Computed values

According to PBEsol, orthorhombic FeCo3Pd3 (Imm2, no. 44) (at 4 GPa) has a d_max from Co to its first coordination shell of 2.854 Å and a relative change in volume ΔV/V0 of -1.804 %.
According to PBEsol, orthorhombic RhCo2Ni (Pmm2, no. 25) has a d_max from Co to its first coordination shell of 2.616 Å.
At the r2SCAN level, orthorhombic Ti3Co2Si3 (Cmcm, no. 63) (uniaxial [010] strain of +2.4%) shows a d_max from Co to its first coordination shell of 2.330 Å and an average transverse strain of -0.683 %.
According to r2SCAN, orthorhombic CoNiSi (Pnma, no. 62) (at 15 GPa) has a d_max from Co to its first coordination shell of 2.606 Å and a relative change in volume ΔV/V0 of -5.505 %.
According to PBEsol, CoFe5 (Amm2) (+2.4% uniaxial strain along [100]) (remark: doubtful) has a d_max from Co to its first coordination shell of 2.448 Å and an average transverse strain of -0.306 %.
At the r2SCAN level, orthorhombic Ti3MoCo2Si3 (Amm2, no. 38) ((001)-plane biaxial strain: -2%) shows a d_max from Co to its first coordination shell of 2.414 Å and a lattice strain Δd/d0 of the (001) planes of 1.470 %.
According to r2SCAN, orthorhombic W2Co3Ag3 (Amm2, no. 38) has a d_max from Co to its first coordination shell of 2.919 Å.
At the PBEsol level, Mn5Co6Ge (Immm) (+1% uniaxial strain along [001]) shows a d_max from Co to its first coordination shell of 2.468 Å and an average transverse strain of -0.257 %.